Computed values

Compound; System; Theory; Remark; Decadic logarithm of the rate per available site in 1/s, from the gas phase over the barrier, at 1 Torr and 100 °C; Decadic logarithm of the rate per available site in 1/s, from the gas phase over the barrier, at 1 Torr and 200 °C; Decadic logarithm of the rate per available site in 1/s, from the gas phase over the barrier, at 1 Torr and 300 °C; Decadic logarithm of the rate per available site in 1/s, from the gas phase over the barrier, at 1 Torr and 400 °C; log10 of the rate constant in s⁻¹ from the adsorbed state at 100 °C; log10 of the rate constant in s⁻¹ from the adsorbed state at 200 °C
α-quartz SiO₂(0001), geminal silanol coverage 9.7 nm⁻²; reaction O-H* + InMe3 → O-InMe2* + CH4 (first ligand exchange), 1.44 nm² cell; transition-state theory on r2SCAN+rVV10; this method missed its lab check on barriers; 3.8; 3.0; 2.5; 2.2; 6.3; 7.6